DFT results

We ran r2SCAN+rVV10 on Cs2O (P-3m1) and found that its hole mass in the heaviest direction is 2.13 mₑ, its holes' distance to the next band at their edge is 0.38 eV, its electrons' least distance to the next band, among the states near their edge is 2.12 eV, its holes' least distance to the next band, among the states near their edge is 0.12 eV and its mean electron mass within the layers is 0.38 mₑ.